## pristine iridium (111) substrate, surface Ir atom (bonded to 9 Ir, and to Sn of the adsorbate; level with the adsorbate-free surface's top heavy atom) beside intact adsorbed SnCl4, coverage 0.98 per nm²
r2SCAN+rVV10 results
remark: partly dissociated, with a bond stretched by over 18%; at best metastable, as a reacted form is lower
shortest bond length Ir-Ir: 2.66 Å
longest bond length Ir-Ir: 2.75 Å
bond length Ir-Sn (to the adsorbate): 2.64 Å